fluorine interstitial defect in a-In-Zn-O, In/Zn = 1/1, fluoride site in the -1 state, cation–F distances 2.04 Å (Zn), 2.10 Å (In), 2.11 Å (Zn), E_F at the CB edge, vs. ½F2
functional: HISS
remark: a learned potential made the glass; not checked against measurements; one site in one model
formation energy (charge -1): -3.88 eV

the gas-phase dissociation TaCl3Br⁻ → TaCl3⁻ + Br
functional: ωB97M-V//ωB97X-D3(BJ)
remark: not checked against measurements; a ground state's spin is unsure
dissociation energy at 0 K: 4.26 eV

freestanding nanosheet of polar Pmn2_1-phase HfO2 with (101) faces and 5 cation layers, indexing cell: 3.4 × 5.1 × 3.8 Å, surfaces: bare, face naming: by as-cut polarization
functional: one-shot HSE06 on r2SCAN+rVV10 orbitals and geometries
remark: not checked against measurements; the film left that phase as it relaxed, and what it became depends on the search; the k-mesh can miss a band edge
ionisation energy (polarization's positive face): 8.25 eV
ionisation energy (polarization's negative face): 8.28 eV
electron affinity (polarization's positive face): 2.81 eV
electron affinity (polarization's negative face): 2.85 eV
computed band gap (counting any surface states): 5.43 eV

hydroxylated α-cristobalite SiO2(101) (single silanols, 4.9 OH/nm²), C atom (in C2F3O2; bonded to 2 O and C) of the adsorbed product of the step OH* + CF3COOH → O2CCF3* + H2O, adsorbed at a surface density of 0.61 × 10¹⁴ per cm²
functional: HSE06 ΔSCF on r2SCAN+rVV10 geometries
remark: its lab check passed, but had no case like this; the product may have lower forms; less sure, as electrons probably drifted into a level that the hole pulls down
core-level C 1s binding energy (from the vacuum level of the adsorbate-free surface, calibrated to one measured line): 295.92 eV

L10 ZnPt
functional: rev-vdW-DF2
highest phonon frequency, without LO-TO splitting: 211 cm-1
zero-point energy: 0.025 eV/atom
vibrational entropy at 298 K per mole of formula units: 77.6 J/(mol K)

isolated neutral Sr–Au diatomic system, lowest state found, E(AB) − E(A) − E(B)
functional: scalar-relativistic r2SCAN
remark: not checked against measurements
interaction energy (0.8 Å apart): 661.9 eV
interaction energy (0.9 Å apart): 403.5 eV
interaction energy (1 Å apart): 249.7 eV
interaction energy (1.1 Å apart): 157.3 eV
interaction energy (1.2 Å apart): 100.5 eV
interaction energy (1.3 Å apart): 64.79 eV

isolated neutral He–Fe diatomic system, energies in the center-of-mass system, collision at zero impact parameter, lowest state found
functional: scalar-relativistic MP2
remark: not checked against measurements
distance of closest approach (at 1 eV): 1.775 Å
distance of closest approach (at 3 eV): 1.279 Å
distance of closest approach (at 10 eV): 0.996 Å
distance of closest approach (at 30 eV): 0.764 Å
distance of closest approach (at 100 eV): 0.532 Å
distance of closest approach (at 300 eV): 0.3631 Å

the reaction Ta(C2H5)Cl4* → TaCl4* + C2H5* on Al-terminated Al3Ta(110)
functional: harmonic transition-state theory on rev-vdW-DF2
remark: this method missed its lab check on barriers
log10 of the forward rate constant in s⁻¹ (200 °C): 8.9
log10 of the forward rate constant in s⁻¹ (300 °C): 9.6
log10 of the forward rate constant in s⁻¹ (400 °C): 10.1